First-principles data

HSEsol predicts that In2BP3O12 (space group P6_3/m) has a calculated E_gap of 6.19 eV.